Computed values

## NdZn2Si2 in I4/mmm, at 2 GPa
PBEsol results
volume: 16.9 Å3/atom

## Y₂SeTe₂ in P6̄m2, No. 187
GW (G0W0@PBE) results
calculated smallest direct gap: 2.292 eV

## hcp niobium in P6₃/mmc, No. 194
PBE results
remark: without LO-TO splitting
maximum zone-center phonon frequency (no LO-TO splitting): 238 1/cm

## stishovite (SiO2) in P42/mnm, -1.2% uniaxial strain along [110]
r2SCAN results
E(ε) − E(0): 2.168 meV per atom
longitudinal stress in uniaxial tension (+) or compression (−): -7.566 GPa

## cubic lead scandium niobate
PBE results
effective mass of electrons: 0.27 m_0

## Tl₄C₃ in R3̄m, No. 166
PET-OMat-S (machine-learned potential) results
shear modulus (VRH average): 28.13 GPa
E_VRH: 73.40 GPa
C11: 123.4 GPa
C12: 55.75 GPa
C13: 32.86 GPa
C33: 88.88 GPa

## SnSi₅C₆ in Cm, No. 8, +2.4% biaxial strain in the (001) plane
PBE results
reciprocal of the direction-averaged inverse hole effective mass: 0.578 m_0

## LiSr2Mn3O6 in Fmmm
r2SCAN results
magnetic moment per atom: 0.83 μB/atom

## MoReSSe₃ in P3m1, No. 156
PBE+D3(BJ) results
DOS near E_F (about ±0.2 eV): 0.457 states/eV per atom

## Al3P2As in P3m1, -1.5% uniaxial strain along [0001]
LDA results
E(ε) − E(0): 2.166 meV per atom
longitudinal stress in uniaxial tension (+) or compression (−): -2.223 GPa

## ordered In₀.₅Ga₀.₅S in P6̄m2, No. 187, at 2 GPa
PBEsol+D3 results
volume: 22.0 Å3/atom

## SnGeSiO₆ in P2, No. 3
PBEsol results
heat of formation: -1.91 eV atom⁻¹

## InTlAs₂ in P4/mmm, No. 123
LDA results
DOS near E_F (about ±0.2 eV): 0.391 states/eV per atom
Fermi-surface average of v_F: 8.060 10⁵ m/s

## lithium fluoride, +0.8% uniaxial strain along [001]
GW (G0W0@LDA) results
calculated band gap: 14.02 eV
observed: unstrained LiF (Fm-3m): band gap 13.7 eV (single crystal, optical absorption)

## ordered InSe₀.₅S₀.₅, 2D sheet, +1.5% biaxial strain in its plane
r2SCAN results
remark: doubtful
E_vac − E_CBM: 4.55 eV

## Cd2ZnS2Se in Imm2, -3.6% uniaxial strain along [010], other dimensions held
PBEsol results
average nearest-neighbour interatomic distance: 2.381 Å
shortest Zn nearest-neighbour distance: 2.287 Å
longest center-to-vertex distance in the Zn coordination polyhedron: 2.431 Å